According to PET-OMat-S (machine-learned potential), Ba2Pd3P3 [Immm] has a lowest optical phonon frequency at Γ (imaginary shown as negative) of -37.43 cm-1.

At the Stillinger-Weber (force field) level, Cd4HgZnS6 [P3m1] shows a lowest optical phonon frequency at Γ (imaginary shown as negative) of 37.57 cm-1.